Calculated properties

With MACE-MPA-0 (machine-learned potential), we obtain for a neutral Bi-on-Ca antisite (site 2 of 2) in Ca8AuBi5 intermetallic (I-4) (28-atom cell, from the pure elements) a defect formation enthalpy ΔHf of 1.72 eV.

Calculations on the niobium molybdenum germanide Nb2MoGe6 (C222) with OFR2 yield a density of states within about 0.2 eV of the Fermi energy of 0.333 states/eV per atom.

With r2SCAN, we obtain for the (10-10) surface plane of Mg6PtAg2 intermetallic (P-3m1) (16.2 Å film) (remark: doubtful: the cells may differ in a second way, such as a distortion that only some of them made, so their differences needn't come from the stated change) a vacuum work function of 3.66 eV.

Calculations on the (001) surface plane of barium silver oxide Ba2AgO4 (I4/mmm) (6.4 Å film) with LDA (remark: doubtful: it includes the strain energy of another functional's geometry) yield a surface energy γ of 0.71 J/m2.